Simulation summary

## monoclinic ZrO2 (P21/c), (010) surface, 10.4 Å film
LDA results
electron affinity: 1.79 eV
observed: ZrO2 (phase not stated): electron affinity = 2.5 eV

## NiAs-type PtSn (P63/mmc), neutral Pt vacancy, 32-atom cell
r2SCAN results
average DOS within approximately ±0.4 eV of the Fermi level: 0.362 states/eV per atom

## tetragonal ordered Zr0.5Hf0.5O2 (I-4m2), (100) surface, 6.0 Å thick
PBEsol results
theoretical minimum direct band gap: 3.833 eV

## B6P5N (Cm), neutral B vacancy (site 2 of 4), 36-atom cell
PBEsol results
theoretical widest DOS gap near the Fermi level EF: 0.546 eV
theoretical energy separation between the highest filled and lowest empty states: 0.000 eV

## InHF2 (P4/mmm)
PBE+D3(BJ) results
theoretical band gap: 0.96 eV

## HfZrC2 (Pmmn), (010) surface, 4.6 Å film
PBEsol results
mean nearest-neighbour distance: 2.198 Å
film thickness (nucleus to nucleus): 2.234 Å
shortest nearest-neighbor distance: 2.193 Å

## rhombohedral InAlSe3 (R32)
r2SCAN results
theoretical band gap: 0.77 eV

## monoclinic V2W3 (C2/m), (110) surface, 12.3 Å thick
PBEsol results
mean nearest-neighbour distance: 2.552 Å
film thickness (nucleus to nucleus): 11.10 Å
shortest nearest-neighbor distance: 2.426 Å

## trigonal InGaAlAs3 (P3m1), (11-20) surface, 4.2 Å thick
HSE06 results
electron affinity: 3.39 eV

## orthorhombic TiPtSi2 (Pmc21), (010) surface, 14.0 Å thick
PBE results
average DOS within approximately ±0.2 eV of the Fermi level: 0.615 states/eV per atom

## Cd2STe (P3m1), (11-20) surface, 6.5 Å film
PBEsol results
electron affinity: 3.84 eV

## trigonal CaCd2As2 (P-3m1), (11-20) surface, 6.7 Å thick
HSE06@PBE results
VBM depth below vacuum: 4.71 eV

## monoclinic TaSnS2Se2 (P2/m), atomically thin sheet, 2 ML
PBE+D3(BJ) results
average DOS within approximately ±0.2 eV of the Fermi level: 0.382 states/eV per atom

## tetragonal CaCo2P2 (I4/mmm)
PBEsol results
volume per atom: 13.6 Å3/atom

## trigonal Mg2CdZnO4 (P3m1), (11-20) surface, 8.4 Å thick
SCAN results
electron affinity: 4.08 eV

## MnP-type FeP (Pnma), (100) surface, 10.2 Å thick
PBEsol results
remark: not the ground state
E_vac − EF: 5.02 eV

## orthorhombic YScAlN3 (Pmmm)
PBE results
ρ_calc: 4.763 g/cc
mean nearest-neighbour distance: 2.195 Å
lattice constant a: 3.177 Å
cell parameter along the b axis: 4.663 Å
unit-cell parameter c: 9.548 Å
Sc–neighbour distance averaged over the 6 closest atoms: 2.297 Å

## O3-NaScO2, (11-20) surface, 4.7 Å thick
PBEsol results
mean nearest-neighbour distance: 2.108 Å
film thickness (nucleus to nucleus): 3.218 Å
shortest nearest-neighbor distance: 1.980 Å

## hexagonal SrAgAs (P63/mmc), (11-20) surface, 6.7 Å thick
revPBE+D3(BJ) results
E_vac − EF: 3.91 eV

## InSbSeTe2 (R3m)
LDA results
remark: doubtful: the gap is so narrow that the bands may be crossed or inverted
theoretical minimum direct band gap: 0.187 eV

## LaCo2Ge2 (I4/mmm), (100) surface, 4.0 Å film
r2SCAN results
mean nearest-neighbour distance: 2.391 Å
film thickness (nucleus to nucleus): 2.561 Å
shortest nearest-neighbor distance: 2.323 Å

## β-MnO2 (P42/mnm), neutral Mn vacancy, 24-atom cell
PBEsol results
average outward breathing displacement of the defect's nearest neighbours: 0.124 Å
maximum host-atom displacement Δr_max: 0.176 Å

## monoclinic Y2GeI2 (C2/m)
LDA results
volume per atom: 30.3 Å3/atom

## Hf2TaNbC4 (C2/m)
AM05 results
remark: doubtful: it includes the strain energy of another functional's geometry
formation energy: -0.88 eV atom⁻¹

## hexagonal FeNiP (P-62m), neutral nickel-on-iron antisite defect, calculated in a cell of 27 atoms
PBEsol results
average outward breathing displacement of the defect's nearest neighbours: -0.001 Å
maximum host-atom displacement Δr_max: 0.058 Å

## monoclinic GaAlB2N4 (Cm)
PBEsol results
directional harmonic mean hole mass ⟨1/mh*⟩⁻¹: 0.690 m_0
G_Hill: 164.5 GPa
E_VRH: 407.5 GPa
Poisson's ratio (Voigt–Reuss–Hill average): 0.239
calculated Vickers hardness (empirical relation): 24.84 GPa

## cubic C (Fd-3m), (110) surface, 15.1 Å slab, dangling bonds saturated with H
PET-OMat-S (machine-learned potential) results
surface energy γ relative to the bulk crystal and gas-phase H2: -0.989 J/m²

## orthorhombic HfTi3NbN5 (Imm2)
revTPSS results
remark: doubtful: it includes the strain energy of another functional's geometry
formation energy: -1.67 eV atom⁻¹

## triclinic YIn2Ga9N12 (P1), neutral vacancy on the gallium sublattice (site 4 of 9), calculated in a cell of 24 atoms
PBE results
total spin moment per cell: 3 μB
maximum spin magnetic moment on a single atom: 0.528 μB

## tetragonal Ba2HfO4 (I4/mmm), (001) surface, 13.6 Å thick
PBE results
VBM depth below vacuum: 3.69 eV

## trigonal YGa3N4 (P3m1)
PBE results
theoretical widest DOS gap near the Fermi level EF: 1.625 eV
theoretical energy separation between the highest filled and lowest empty states: 1.625 eV

## orthorhombic Ca12Si3GeO4 (Pmm2)
PBEsol results
Ge–neighbour distance averaged over the 12 closest atoms: 3.309 Å